DFT results

amorphous ternary oxide containing indium and zinc in a mole ratio of 5 to 1, O atom (bonded to 3 In and 1 Zn at 2.07 to 2.20 Å), undefected host, quenched structure no. 1; DFT-r2SCAN (remark: such values missed their lab check; a learned potential made the glass); ¹⁷O quadrupolar coupling constant C_Q: 3.97 MHz; EFG tensor asymmetry: 0.76
amorphous InGaZnO_x (In/Ga/Zn molar ratio 5/1/6), O atom (bonded to 1 In, 2 Ga and 1 Zn; 3.00 Å from the defect) at interstitial H (charge -1; as H on metal; nearest metals Ga at 1.6 Å, Ga at 2.4 Å, Zn at 2.4 Å, Zn at 2.9 Å and In at 3.2 Å); HSE06 on r2SCAN geometries (remark: such values missed their lab check; a learned potential made the glass; usually not the lowest form at this charge); ¹⁷O quadrupolar coupling constant C_Q: 2.77 MHz
amorphous InGaZnO_x (In/Ga/Zn molar ratio 2/3/1), O atom (bonded to 1 In and 2 Ga; 3.50 Å from the defect) at interstitial H (charge -1; as a hydroxyl; nearest metals Ga at 2.3 Å, Ga at 2.4 Å, Ga at 2.5 Å, In at 2.5 Å and In at 2.8 Å); DFT-r2SCAN (remark: such values missed their lab check; a learned potential made the glass; it may ionize in a larger cell; metals trap two of the electrons, and in HSE06 such forms are almost never as stable as charge +1; the sign means little, as η is near 1); ¹⁷O quadrupolar coupling constant C_Q: 5.22 MHz; EFG tensor asymmetry: 0.95
amorphous In-Ga-Zn oxide (In:Ga:Zn = 4:2:3), O atom (bonded to 4 Zn; 3.81 Å from the defect) at an O vacancy (charge +2; the missing O was bonded to 1 In, 1 Ga and 2 Zn; nearest metals Zn at 2.3 Å, Zn at 2.3 Å, Ga at 2.9 Å, Ga at 3.2 Å and In at 3.7 Å); HSE06 on r2SCAN geometries (remark: such values missed their lab check; a learned potential made the glass; includes a lasting rearrangement of the glass); ¹⁷O quadrupolar coupling constant C_Q: 1.41 MHz
amorphous In-Ga oxide (In:Ga = 1:5), O atom (neighbours Ga at 1.84 Å (which has 4 O), Ga at 1.88 Å (3 O), In at 2.14 Å (5 O); 2.81 Å from the defect) at interstitial H (charge -1; as H on metal; nearest metals Ga at 1.5 Å, Ga at 2.8 Å, Ga at 3.1 Å, Ga at 3.3 Å and In at 3.4 Å); HSE06 on r2SCAN geometries (remark: such values missed their lab check; a learned potential made the glass; usually not the lowest form at this charge); ¹⁷O quadrupolar coupling constant C_Q: 5.44 MHz; EFG tensor asymmetry: 0.41
amorphous InGaZnO4, O atom (bonded to 1 In, 1 Ga and 1 Zn at 1.81 to 2.10 Å), defect-free, quenched sample 7; DFT-r2SCAN (remark: such values missed their lab check; a learned potential made the glass; the sign means little, as η is near 1); ¹⁷O quadrupolar coupling constant C_Q: -3.22 MHz; EFG tensor asymmetry: 0.93
amorphous ternary oxide containing indium and zinc in a mole ratio of 1 to 1, O atom (bonded to 4 In; 3.91 Å from the defect) at interstitial H (charge +1; as a hydroxyl; nearest metals Zn at 2.3 Å, Zn at 2.5 Å, In at 2.6 Å, Zn at 2.9 Å and In at 2.9 Å); HSE06 on r2SCAN geometries (remark: such values missed their lab check; a learned potential made the glass); ¹⁷O quadrupolar coupling constant C_Q: -2.14 MHz
amorphous InGaZnO_x (In/Ga/Zn molar ratio 2/1/1), O atom (bonded to 2 In and 1 Ga at 1.81 to 2.17 Å), undefected host, quenched structure no. 3; LAK on r2SCAN geometries (remark: such values missed their lab check; a learned potential made the glass); ¹⁷O quadrupolar coupling constant C_Q: 4.49 MHz
amorphous InGaZnO_x (In/Ga/Zn molar ratio 3/1/2), O atom (bonded to 2 In, 1 Ga and 1 Zn; 3.15 Å from the defect) at interstitial H (charge -1; as a hydroxyl; nearest metals Zn at 2.2 Å, In at 2.5 Å, In at 2.7 Å, Ga at 3.3 Å and Ga at 3.3 Å); HSE06 on r2SCAN geometries (remark: such values missed their lab check; a learned potential made the glass; the structure isn't a minimum in HSE06; it may ionize in a larger cell; metals trap two of the electrons, and in HSE06 such forms are almost never as stable as charge +1; includes a lasting rearrangement of the glass); ¹⁷O quadrupolar coupling constant C_Q: -1.90 MHz
amorphous In-Zn oxide (In:Zn = 1:3), O atom (bonded to 4 Zn at 1.90 to 2.06 Å), defect-free, quenched sample 3; r2SCAN with semicore states (remark: such values missed their lab check; a learned potential made the glass); ¹⁷O quadrupolar coupling constant C_Q: -2.44 MHz
amorphous Ga2O3, O atom (bonded to 3 Ga at 1.87 to 2.02 Å), defect-free, quenched sample 1; LAK on r2SCAN geometries (remark: such values missed their lab check; a learned potential made the glass); ¹⁷O quadrupolar coupling constant C_Q: 4.14 MHz
amorphous In-Ga-Zn oxide (In:Ga:Zn = 10:1:1), O atom (bonded to 2 Ga and 1 Zn at 1.85 to 2.01 Å), defect-free, quenched sample 2; r2SCAN with semicore states (remark: such values missed their lab check; a learned potential made the glass); ¹⁷O quadrupolar coupling constant C_Q: 4.26 MHz
amorphous InGaZnO_x (In/Ga/Zn molar ratio 4/1/1), O atom (bonded to 3 In and 1 Zn at 1.98 to 2.48 Å), undefected host, quenched structure no. 1; HSE06 on r2SCAN geometries (remark: such values missed their lab check; a learned potential made the glass); ¹⁷O quadrupolar coupling constant C_Q: 3.27 MHz
amorphous In-Ga-Zn oxide (In:Ga:Zn = 3:1:1), O atom (bonded to 4 In; 3.87 Å from the defect) at an O vacancy (charge 0; the missing O was bonded to 3 In and 1 Ga; nearest metals In at 2.1 Å, In at 2.1 Å, Ga at 2.2 Å, In at 2.4 Å and In at 2.6 Å); LAK on r2SCAN geometries (remark: such values missed their lab check; a learned potential made the glass; it may ionize in a larger cell); ¹⁷O quadrupolar coupling constant C_Q: -2.18 MHz
amorphous InGaZnO_x (In/Ga/Zn molar ratio 1/3/6), O atom (bonded to 1 Ga and 2 Zn; 3.16 Å from the defect) at an O vacancy (charge 0; the missing O was bonded to 1 In, 2 Ga and 1 Zn; nearest metals Ga at 1.7 Å, Ga at 1.7 Å, Zn at 1.8 Å, In at 2.7 Å and Ga at 3.2 Å); DFT-r2SCAN (remark: such values missed their lab check; a learned potential made the glass); ¹⁷O quadrupolar coupling constant C_Q: 5.38 MHz; EFG tensor asymmetry: 0.82
amorphous InGaZnO_x (In/Ga/Zn molar ratio 1/1/2), O atom (bonded to 2 In, 1 Ga and 1 Zn at 1.87 to 2.31 Å), undefected host, quenched structure no. 6; DFT-r2SCAN (remark: such values missed their lab check; a learned potential made the glass); ¹⁷O quadrupolar coupling constant C_Q: 3.31 MHz; EFG tensor asymmetry: 0.30
amorphous InGaZnO_x (In/Ga/Zn molar ratio 3/2/1), O atom (bonded to 3 In; 3.96 Å from the defect) at interstitial H (charge +1; as a hydroxyl; nearest metals In at 2.5 Å, In at 2.7 Å, In at 2.7 Å, In at 2.9 Å and Ga at 2.9 Å); HSE06 on r2SCAN geometries (remark: such values missed their lab check; a learned potential made the glass); ¹⁷O quadrupolar coupling constant C_Q: 3.97 MHz
amorphous ternary oxide containing indium and zinc in a mole ratio of 1 to 2, O atom (bonded to 1 In and 2 Zn; 2.53 Å from the defect) at an O vacancy holding two H (charge 0; as two H on metals; the missing O was bonded to 4 In; nearest metals In at 2.3 Å, In at 2.6 Å, In at 2.6 Å, In at 2.8 Å and Zn at 3.0 Å); HSE06 on r2SCAN geometries (remark: such values missed their lab check; a learned potential made the glass); ¹⁷O quadrupolar coupling constant C_Q: 4.37 MHz
amorphous ternary oxide containing gallium and zinc in a mole ratio of 1 to 1, O atom (bonded to 3 Ga at 1.83 to 2.00 Å), undefected host, quenched structure no. 1; HSE06 on r2SCAN geometries (remark: such values missed their lab check; a learned potential made the glass); ¹⁷O quadrupolar coupling constant C_Q: 5.96 MHz
amorphous InGaZnO_x (In/Ga/Zn molar ratio 1/2/1), O atom (bonded to 1 In, 2 Ga and 1 Zn; to 1 In and 2 Ga without the defect; 3.07 Å from the defect) at an O vacancy (charge 0; the missing O was bonded to 1 In and 2 Ga; nearest metals In at 1.6 Å, Ga at 1.7 Å, Ga at 2.1 Å, Ga at 3.5 Å and Ga at 3.7 Å); DFT-r2SCAN (remark: such values missed their lab check; a learned potential made the glass); ¹⁷O quadrupolar coupling constant C_Q: 3.30 MHz; EFG tensor asymmetry: 0.76
amorphous ternary oxide containing indium and gallium in a mole ratio of 1 to 1, O atom (bonded to 4 In; 2.99 Å from the defect) at an O vacancy holding one H (charge +1; as H on metal; the missing O was bonded to 3 In and 1 Ga; nearest metals Ga at 1.8 Å, In at 2.3 Å, In at 2.4 Å, Ga at 3.2 Å and In at 3.3 Å); DFT-r2SCAN (remark: such values missed their lab check; a learned potential made the glass); ¹⁷O quadrupolar coupling constant C_Q: 4.37 MHz; EFG tensor asymmetry: 0.44
amorphous ternary oxide containing gallium and zinc in a mole ratio of 1 to 2, O atom (bonded to 1 Ga and 3 Zn at 1.88 to 2.18 Å), undefected host, quenched structure no. 1; DFT-r2SCAN (remark: such values missed their lab check; a learned potential made the glass); ¹⁷O quadrupolar coupling constant C_Q: -2.32 MHz; EFG tensor asymmetry: 0.54
amorphous InGaZnO_x (In/Ga/Zn molar ratio 2/1/2), O atom (bonded to 1 In and 2 Zn; to 1 In and 3 Zn without the defect; 2.96 Å from the defect) at an O vacancy (charge +2; the missing O was bonded to 1 In and 3 Zn; nearest metals Zn at 1.8 Å, Zn at 2.7 Å, In at 3.1 Å, Zn at 3.5 Å and Ga at 3.6 Å); DFT-r2SCAN (remark: such values missed their lab check; a learned potential made the glass; includes a lasting rearrangement of the glass); ¹⁷O quadrupolar coupling constant C_Q: 4.45 MHz; EFG tensor asymmetry: 0.18
amorphous InGaZnO_x (In/Ga/Zn molar ratio 1/3/2), O atom (bonded to 1 In, 1 Ga and 1 Zn; 2.51 Å from the defect) at an O vacancy holding one H (charge +1; as H on metal; the missing O was bonded to 3 Ga; nearest metals Ga at 1.7 Å, Ga at 1.9 Å, Ga at 2.0 Å, Zn at 3.5 Å and Zn at 3.5 Å); HSE06 on r2SCAN geometries (remark: such values missed their lab check; a learned potential made the glass); ¹⁷O quadrupolar coupling constant C_Q: 5.90 MHz